r2SCAN+rVV10 run on antipolar Pbca ZrO2 (100) slab in vacuum (6 cation layers), indexed using lattice parameters 10.1, 5.3 and 5.1 Å, applied biaxial strain of -3%, nothing adsorbed (remark: not checked against measurements; it may have no barrier to the lower form; only metastable) finished: effective coordination number in cation layer 1 (counted from the face with the higher vacuum level) = 4.8, effective coordination number in cation layer 2 (counted from the face with the higher vacuum level) = 5.6, effective coordination number in cation layer 3 (counted from the face with the higher vacuum level) = 6.9, effective coordination number in cation layer 4 (counted from the face with the higher vacuum level) = 6.9, effective coordination number in cation layer 5 (counted from the face with the higher vacuum level) = 5.9, effective coordination number in cation layer 6 (counted from the face with the higher vacuum level) = 5.0